DFT-PBE gives willemite-II silicon nitride in No. 220 a theoretical band gap of 4.0 eV. Experimentally, Si3N4 (amorphous) has a band gap of 5.0 eV (298 K).